Calculated properties

| formula | space group | method | remark | energy of mixing ΔE_mix (reference states: Cs2NaAlH6 and K2NaAlH6, both in space group Fm-3m) [meV per atom] |
|---|---|---|---|---|
| AlNaKCsH6 | F-43m, cubic | PBE | doubtful: it includes the strain energy of another functional's geometry | 9.367 |